[r²SCAN] amorphous indium zinc oxide with an atomic In:Zn ratio of 2:1, Zn atom (bonded to 4 O; 2.95 Å from the defect) at an O vacancy holding one H (charge -1; as H on metal; the missing O was bonded to 3 In; nearest metals In at 1.9 Å, In at 2.0 Å, In at 2.7 Å, Zn at 3.0 Å and Zn at 3.1 Å) (remark: not checked against measurements; a learned potential made the glass; it may ionize in a larger cell; metals trap two of the electrons, and in HSE06 such forms are almost never as stable as charge +1; without the cell's charged background, about 0.2 eV higher per unit of positive charge; with the core hole its sign may differ): Zn 1s binding energy shift in the initial-state approximation, relative to the Zn mean in the pristine film = 0.43 eV, Zn 1s BE shift (initial state only, same atom, defective minus pristine) = 0.08 eV
[r²SCAN] amorphous gallium zinc oxide with an atomic Ga:Zn ratio of 1:5, Zn atom (bonded to 4 O; to 5 O without the defect; 3.20 Å from the defect) at an O vacancy holding two H (charge 0; as two H on metals; the missing O was bonded to 1 Ga and 3 Zn; nearest metals Ga at 1.8 Å, Zn at 2.0 Å, Zn at 2.7 Å, Zn at 2.8 Å and Zn at 3.1 Å) (remark: not checked against measurements; a learned potential made the glass; with the core hole its sign may differ): Zn 1s binding energy shift in the initial-state approximation, relative to the Zn mean in the pristine film = -0.04 eV, Zn 1s BE shift (initial state only, same atom, defective minus pristine) = 0.02 eV